Simulation summary

When pyrite-type PbO2 (Pa-3) is calculated with CAM-B3LYP, the calculated band gap is 2.43 eV. In experiments on PbO2 (β, P42/mnm), the optical gap is 1.7 eV.

We ran GFN1-xTB (tight binding) on Ga4As2BiP (I-4) (+1.6% (110) biaxial strain) and found that its energy relative to the unstrained cell is 4.021 meV/atom and its mean in-plane stress, positive in tension is 1.496 GPa.